With r2SCAN+rVV10, we obtain for MoNb3Te8 in Pm a states at the Fermi level per eV per atom of its element (Nb 4d) of 0.46, a states at the Fermi level per eV per atom of its element (Mo 4d) of 0.53, a states at the Fermi level per eV per atom of its element (Te 5s) of 0.004 and a states at the Fermi level per eV per atom of its element (Te 5p) of 0.090.
Calculations on In3Ru2Y2 in C2/m with r2SCAN yield a states at the Fermi level per eV per atom of its element (Y 4d) of 0.46, a states at the Fermi level per eV per atom of its element (Ru 4d) of 0.69, a states at the Fermi level per eV per atom of its element (In 5s) of 0.061 and a states at the Fermi level per eV per atom of its element (In 5p) of 0.35.
Calculations on Zn4Mg2La in I4/mmm with r2SCAN yield a states at the Fermi level per eV per atom of its element (La 5d) of 1.00, a states at the Fermi level per eV per atom of its element (La 4f) of 0.11 and a states at the Fermi level per eV per atom of its element (Zn 3d) of 0.007.
With r2SCAN, we obtain for GaRuCoCr in F-43m a states at the Fermi level per eV per atom of its element (Cr 3d) of 0.13, a states at the Fermi level per eV per atom of its element (Co 3d) of 0.080, a states at the Fermi level per eV per atom of its element (Ru 4d) of 0.061, a states at the Fermi level per eV per atom of its element (Ga 4s) of 0.004 and a states at the Fermi level per eV per atom of its element (Ga 4p) of 0.017.
Calculations on Sc2RhIn in P4/mmm with r2SCAN yield a states at the Fermi level per eV per atom of its element (Sc 3d) of 0.67, a states at the Fermi level per eV per atom of its element (Rh 4d) of 0.59, a states at the Fermi level per eV per atom of its element (In 5s) of 0.045 and a states at the Fermi level per eV per atom of its element (In 5p) of 0.29.
Calculations on Ru6Mo2B in Fm-3m with r2SCAN yield a states at the Fermi level per eV per atom of its element (Mo 4d) of 0.50, a states at the Fermi level per eV per atom of its element (Ru 4d) of 0.52 and a states at the Fermi level per eV per atom of its element (B 2p) of 0.076.
With r2SCAN, we obtain for Rh3CaO4 in Pm-3n a states at the Fermi level per eV per atom of its element (Ca 3d) of 0.040, a states at the Fermi level per eV per atom of its element (Rh 4d) of 0.96 and a states at the Fermi level per eV per atom of its element (O 2p) of 0.25.
With r2SCAN+rVV10, we obtain for Bi2WY6 in P-62m a states at the Fermi level per eV per atom of its element (Y 4d) of 0.55, a states at the Fermi level per eV per atom of its element (W 5d) of 0.23, a states at the Fermi level per eV per atom of its element (Bi 6s) of 0.009 and a states at the Fermi level per eV per atom of its element (Bi 6p) of 0.083.